crystal	space group	case	method	remark	result
CdSe	Fm-3m	-1% biaxial strain in the (001) plane	optB88-vdW	-	DOS within ~0.2 eV of E$_F$ 0.333 states/eV per atom; avg. Fermi velocity v$_F$ 3.916 10⁵ m/s; strain energy E$_s$ 1.789 meV atom⁻¹; avg. in-plane stress (+ = tension) -1.236 GPa
Ni7Zn	Fm-3m	-	DFT (PBEsol)	-	bulk elastic modulus 218 GPa
CaIn2SnO6	R3	at 3 GPa	DFT (PBEsol)	-	lowest zone-center optical phonon frequency (negative if imaginary) 132.6 1/cm
W$_2$SO$_5$	No. 99	-	DFT (PBEsol)	doubtful: it relaxed to a cell whose proportions differ from the given one's by over 8%; without LO-TO splitting	highest optical phonon frequency at Γ 1039 1/cm